DFT results

| compound | symmetry | functional | mean electron effective mass [m_e] |
|---|---|---|---|
| Cs₇Fe₄F₁₅ | #14 | r²SCAN+U | 0.53 |
| Rb2PoBr6 | I4/m | r²SCAN+rVV10 | 0.56 |
| Ba₂AgCuS₂F₂ | #115 | r2SCAN meta-GGA | 0.43 |
| TlInBrCl | #160 | r²SCAN+rVV10 | 0.56 |
| Ba2SrPbS4 | Imma | r²SCAN+rVV10 | 0.54 |
| KLi₃Pa₄O₁₂ | #204 | r2SCAN meta-GGA | 5.10 |
| Cu2SnSeS2 | Cmc21 | HSE06+SOC | 0.13 |
| MgScGaS₄ | #62 | r2SCAN meta-GGA | 1.20 |